{"compound": "gas-phase addition MoO2(acac)2 + BH3 → MoH(O)(BH2O)(acac)2", "system": "acac: acetylacetonate", "method": "transition-state theory with Eckart tunneling on ωB97M-V//ωB97X-D3(BJ)", "remark": "not checked against measurements; overstated, as the saddle lies below the reactants; may be far slower at low pressure", "log10(k∞/cm³ molecule⁻¹ s⁻¹) at 100 °C": -9.6, "log10(k∞/cm³ molecule⁻¹ s⁻¹) at 200 °C": -10.3, "log10(k∞/cm³ molecule⁻¹ s⁻¹) at 300 °C": -10.8, "log10(k∞/cm³ molecule⁻¹ s⁻¹) at 400 °C": -11.2}
{"compound": "TiN", "space_group": "Fm-3m", "system": "Nb on Ti's site, rich limits set by the pure elements or spontaneous vacancies, ignoring other compounds", "method": "RPBE on r2SCAN geometries", "remark": "not checked against measurements", "dissolution energy of Nb from bulk Nb (Ti-rich) [eV]": 0.47, "dissolution energy of Nb from bulk Nb (N-rich) [eV]": -1.29}
{"compound": "Pca2₁ Hf₀.₅Zr₀.₅O₂ with Mg on 6.25% and W on 6.25% of the cation sites", "system": "stress-free, one quasi-random Hf14Zr14Mg2W2O64 cell, lowest unconstrained path found for polarization reversal in 32 formula units", "method": "r2SCAN+rVV10", "remark": "not checked against measurements", "polarization reversal barrier [meV per formula unit]": 35.6}
{"compound": "In₂O₃:Bi (Ia-3, [Bi] = 9.5×10²⁰ cm⁻³, 3.12% of In sites)", "system": "periodic array of neutral dopants, site beside 6 O, at the undoped r2SCAN lattice, site symmetry -3, no spin-orbit coupling", "method": "HSE06 on r2SCAN geometries", "remark": "not checked against measurements; another form is close in energy, and other methods may prefer it", "shift caused by doping in the lowest of the levels split from the top of the valence band [eV]": -0.048, "weight of the lowest split VBM level in the spectral function [%]": 48, "energy shift upon doping of the second-lowest component of the split valence band maximum [eV]": -0.002, "second-lowest-sublevel spectral weight of the split valence band edge Ev [%]": 48}
{"compound": "scandium-doped HfO₂ in the polar Pca2_1 phase, Sc on 6.25% of cation sites with compensating V_O on 1.56% of O sites", "system": "(111) film at -1% biaxial strain, one quasi-random Hf30Sc2O63 cell, uniform polarization reversal with oxygen crossing the cation planes, through Pbcm", "method": "r2SCAN+rVV10", "mean anion–cation relative displacement [Å]": 0.685, "effective anion charge averaged over the switching path [e]": -2.03}
{"compound": "bare monoclinic HfO₂ (-111) slab", "system": "band of the antisymmetric Mo-Cl stretch of Cl bonded to Hf and Mo (mixed with the skeletal bend at Mo bonded to four Cl and two O; one mode per cell) at the reacting site after the step MoCl5 → MoCl4* + Cl*, 1.3 nm² cell", "method": "r2SCAN+rVV10", "remark": "the product may have lower forms", "mean bond length ⟨r⟩ of the stretching bonds [Å]": 2.407, "longitudinal interatomic force constant (Cartesian IFC) of the bond [eV/Å²]": 5.8}
{"compound": "transition state for gas-phase addition of BCl₃ to CrO₂Cl₂ to form CrO(BCl₂O)Cl₃", "system": "singlet path, step 1 of 2", "method": "ωB97X-D3(BJ)", "imaginary frequency magnitude [cm^-1]": 34, "Hirshfeld partial charge summed over the first reactant's atoms [e]": 0.10}
{"compound": "Ru1 Ti1", "space_group": "Pm-3m, cubic", "system": "O bound to the Ru vacancy, O next to 1 Ru and 4 Ti", "method": "r²SCAN", "smallest ħω of the three localized O modes in a rigid host lattice [meV]": 55, "O vibrational energy ħω (middle of three modes, frozen host lattice) [meV]": 55, "highest of the three localised-mode energies of oxygen (frozen host) [meV]": 67}